Computed values

Calculations on C at the Σ7 (111) twist grain boundary in fcc Cu (solute in interstitial positions, 2.58 per nm² of boundary area) with r2SCAN (remark: the solute changed the boundary's structure) yield a d$_{min}$(C-Cu) of 1.94 Å, a net Bader charge of the C solute atom of -0.97 e and a GB expansion along the plane normal, referenced to the clean GB of 0.10 Å.